Computed values

crystal; case; theory; remark; result
dehydroxylated α-quartz SiO2(0001) with a siloxane-bridge termination; band of the Si-O stretch of O bonded to Hf and Si (one mode per cell) at the reacting site after the step HfCl4 → HfCl3* + Cl*, cell area 1.4 nm²; PBEsol; the product may have lower forms; average length of the bonds undergoing the stretching vibration 1.620 angstrom
the reaction Ru(Me-amd)2(CO)2* → Ru(Me-amd)(CO)2* + Me-amd* on Al-terminated RuAl(100) precovered with 2.5 CH3 per nm²; 1.61 nm² cell, Me-amd: N,N'-dimethylacetamidinate; rev-vdW-DF2; "this method missed its lab check on clean surfaces' barriers; the barrier may be far too high, as the path may not begin at the reactant's lowest pose; the clean surface was searched harder than the layer; DFT didn't follow the whole path; the clean surface's value is doubtful; it binds differently on the clean surface"; TS energy shift, covered minus clean surface, gas-referenced -0.71 eV
sapphire (Al2O3); vacancy on the O sublattice next to F substituting for O, total magnetic moment 0 μB for q = +1 and 1 μB for q = 0, metastable configuration at q = +1; DD-r²SCAN; -; "trap level Et − Ev (+/0) 7.79 eV; trap depth Ec − Et (+/0) 2.36 eV"
hydrolysis of the Si–H bond of SiH2(OH)-H in water; associative mechanism, in pure water, 3 extra water molecules treated explicitly; DLPNO-CCSD(T)/CBS//B3LYP-D4 plus ωB97M-V/SMD solvation; "this method missed its lab check; in ωB97M-V/SMD it lies below a neighboring minimum, so is no barrier from that side"; ΔG(separated reactants → TS1) for Si-O formation with 2 H transfers at 25 °C 107.9 kJ/mol